{"compound": "Ti3Cu2Al", "space_group": "P4/mmm", "method": "TM", "density of states N(E) averaged over approximately EF ± 0.2 eV [states/eV per atom]": 1.036}
{"compound": "SnMoSe4", "space_group": "Cm", "method": "rev-vdW-DF2", "density of states N(E) averaged over approximately EF ± 0.2 eV [states/eV per atom]": 0.449}
{"compound": "Hf4Si2CN", "space_group": "P-3m1", "method": "PBEsol", "density of states N(E) averaged over approximately EF ± 0.2 eV [states/eV per atom]": 0.330, "polycrystalline shear modulus in the Voigt-Reuss-Hill approximation [GPa]": 112.7, "polycrystalline Young's modulus (Hill) [GPa]": 280.1, "elastic stiffness constant C11 [GPa]": 297.9, "elastic stiffness constant C12 [GPa]": 99.18, "elastic stiffness constant C13 [GPa]": 131.8}
{"compound": "TaW2S6", "space_group": "Cm", "system": "+0.8% uniaxial strain along [010]", "method": "r2SCAN+D3(BJ)", "density of states N(E) averaged over approximately EF ± 0.2 eV [states/eV per atom]": 0.282, "strain-induced change in total energy [meV atom⁻¹]": 0.737, "uniaxial stress σ (positive in tension) [GPa]": 1.761}
{"compound": "MnSeTe", "space_group": "P3m1", "method": "LDA (VWN)", "density of states N(E) averaged over approximately EF ± 0.2 eV [states/eV per atom]": 0.630, "average vF [10⁵ m/s]": 3.173, "spin polarization around the Fermi energy [%]": -0.26, "maximum site-projected spin moment [Bohr magnetons]": 3.066}
{"compound": "LaOs2", "space_group": "Fd-3m", "system": "on the lattice of UOs2", "method": "PBEsol+U", "density of states N(E) averaged over approximately EF ± 0.2 eV [states/eV per atom]": 1.184}
{"compound": "ThCr2Ge2", "space_group": "I4/mmm", "system": "at 7.5 GPa", "method": "PBEsol", "density of states N(E) averaged over approximately EF ± 0.2 eV [states/eV per atom]": 0.783, "maximum site-projected spin moment [Bohr magnetons]": 2.076}
{"compound": "ordered W2.5Mo0.5Ni", "space_group": "P-4m2", "method": "r2SCAN", "density of states N(E) averaged over approximately EF ± 0.2 eV [states/eV per atom]": 1.018}
{"compound": "Ti3Pd5", "space_group": "P4/mmm", "system": "+2.4% uniaxial strain along [100], other dimensions held", "method": "WC", "density of states N(E) averaged over approximately EF ± 0.2 eV [states/eV per atom]": 0.703}
{"compound": "La2PdNiBi2", "space_group": "P-6m2", "method": "LDA", "density of states N(E) averaged over approximately EF ± 0.2 eV [states/eV per atom]": 0.502}
{"compound": "CrSbO4", "space_group": "Cmmm", "method": "LDA", "density of states N(E) averaged over approximately EF ± 0.2 eV [states/eV per atom]": 0.223, "spin polarization around the Fermi energy [%]": 61.59, "maximum site-projected spin moment [Bohr magnetons]": 2.566}
{"compound": "GaHfZr2N4", "space_group": "P2/m", "system": "on the lattice of ScHfZr2N4", "method": "HSE06", "density of states N(E) averaged over approximately EF ± 0.2 eV [states/eV per atom]": 0.260}
{"compound": "NiPt5Zn4", "space_group": "P4/mmm", "method": "rVV10", "density of states N(E) averaged over approximately EF ± 0.2 eV [states/eV per atom]": 0.572, "spin polarization around the Fermi energy [%]": -45.67, "polycrystalline shear modulus in the Voigt-Reuss-Hill approximation [GPa]": 57.88, "polycrystalline Young's modulus (Hill) [GPa]": 156.2, "elastic stiffness constant C11 [GPa]": 273.0, "elastic stiffness constant C12 [GPa]": 101.3}
{"compound": "NbNi4Al", "space_group": "F-43m", "method": "HSE06", "density of states N(E) averaged over approximately EF ± 0.2 eV [states/eV per atom]": 0.795, "polycrystalline shear modulus in the Voigt-Reuss-Hill approximation [GPa]": 62.38, "polycrystalline Young's modulus (Hill) [GPa]": 170.3, "elastic stiffness constant C11 [GPa]": 286.2, "elastic stiffness constant C12 [GPa]": 172.3, "elastic stiffness constant C44 [GPa]": 66.29}
{"compound": "Mg2TlAl2", "space_group": "P2/m", "method": "AM05", "remark": "doubtful", "density of states N(E) averaged over approximately EF ± 0.2 eV [states/eV per atom]": 0.352}
{"compound": "Co2AlSn2", "space_group": "P-3m1", "method": "PBEsol", "density of states N(E) averaged over approximately EF ± 0.2 eV [states/eV per atom]": 0.346, "polycrystalline shear modulus in the Voigt-Reuss-Hill approximation [GPa]": 70.85, "polycrystalline Young's modulus (Hill) [GPa]": 181.7, "elastic stiffness constant C11 [GPa]": 219.5, "elastic stiffness constant C12 [GPa]": 92.63, "elastic stiffness constant C13 [GPa]": 94.22}
{"compound": "TiPdS2", "space_group": "P-6m2", "method": "r2SCAN+rVV10", "density of states N(E) averaged over approximately EF ± 0.2 eV [states/eV per atom]": 0.831, "average vF [10⁵ m/s]": 2.426}
{"compound": "AgGa", "space_group": "Pm-3m", "method": "HSE06", "density of states N(E) averaged over approximately EF ± 0.2 eV [states/eV per atom]": 0.293, "average vF [10⁵ m/s]": 13.85}
{"compound": "TmAgTe2", "space_group": "R-3m", "method": "PBEsol", "remark": "doubtful", "density of states N(E) averaged over approximately EF ± 0.2 eV [states/eV per atom]": 2.523}
{"compound": "InGaSb2", "space_group": "P4/mmm", "system": "+2% uniaxial strain along [110]", "method": "r2SCAN", "density of states N(E) averaged over approximately EF ± 0.2 eV [states/eV per atom]": 0.557, "average vF [10⁵ m/s]": 8.709}
{"compound": "VMnFe4", "space_group": "F-43m", "method": "r2SCAN", "remark": "doubtful", "density of states N(E) averaged over approximately EF ± 0.2 eV [states/eV per atom]": 0.483, "spin polarization around the Fermi energy [%]": -46.73, "polycrystalline shear modulus in the Voigt-Reuss-Hill approximation [GPa]": 93.71, "polycrystalline Young's modulus (Hill) [GPa]": 229.2, "elastic stiffness constant C11 [GPa]": 250.0, "elastic stiffness constant C12 [GPa]": 82.03}
{"compound": "YPd6Sb", "space_group": "P4/mmm", "method": "HSE06", "density of states N(E) averaged over approximately EF ± 0.2 eV [states/eV per atom]": 0.336}
{"compound": "CdSnSTe", "space_group": "P4/mmm", "method": "r2SCAN", "density of states N(E) averaged over approximately EF ± 0.2 eV [states/eV per atom]": 0.156, "average vF [10⁵ m/s]": 7.352}
{"compound": "Ba2CuO3", "space_group": "Immm", "system": "-2.4% biaxial strain in the (001) plane", "method": "PBEsol", "density of states N(E) averaged over approximately EF ± 0.2 eV [states/eV per atom]": 0.119, "strain-induced change in total energy [meV atom⁻¹]": 10.68, "mean in-plane stress (negative in compression) [GPa]": -4.313}
{"compound": "Sc5Sb4S", "space_group": "I4/m", "method": "r2SCAN+SOC", "density of states N(E) averaged over approximately EF ± 0.2 eV [states/eV per atom]": 0.271}
{"compound": "CaCuBi", "space_group": "F-43m", "method": "LDA (VWN)", "density of states N(E) averaged over approximately EF ± 0.2 eV [states/eV per atom]": 0.074}
{"compound": "rutile tungsten dioxide", "method": "r2SCAN+rVV10", "remark": "doubtful", "density of states N(E) averaged over approximately EF ± 0.2 eV [states/eV per atom]": 0.287}
{"compound": "Ag6CdGa", "space_group": "P4/mmm", "method": "vdW-DF3-opt2", "density of states N(E) averaged over approximately EF ± 0.2 eV [states/eV per atom]": 0.319}
{"compound": "Ir2Cu2Al3", "space_group": "I4mm", "method": "PBEsol", "density of states N(E) averaged over approximately EF ± 0.2 eV [states/eV per atom]": 0.222}
{"compound": "Sr4O3", "space_group": "R-3m", "system": "at 4 GPa", "method": "PBEsol", "density of states N(E) averaged over approximately EF ± 0.2 eV [states/eV per atom]": 0.335}
{"compound": "Ti3Se4", "space_group": "C2/m", "system": "at 6 GPa", "method": "r2SCAN", "density of states N(E) averaged over approximately EF ± 0.2 eV [states/eV per atom]": 0.575, "spin polarization around the Fermi energy [%]": 9.22, "maximum site-projected spin moment [Bohr magnetons]": 0.330}
{"compound": "SnZn4Se5", "space_group": "I4/mmm", "method": "vdW-DF-C09", "density of states N(E) averaged over approximately EF ± 0.2 eV [states/eV per atom]": 0.182}